Formula, System, Theory, Remark, "Trap energy ET − EV for the +2/+1 transition, with EV of 4H-SiC [eV]"
interstitial C atom close to the interface between SiO2 and 4H-SiC(1-100), "in amorphous SiO2, 1.0 Å from interface 2, coordinated by 1 C and 3 Si in charge state +2 and by 1 C and 2 Si in charge state -2", HISS, one site in one model; a metastable level in HSE06; its depth differs with its charge; the same calculation in HSE06 missed its lab check, 0.56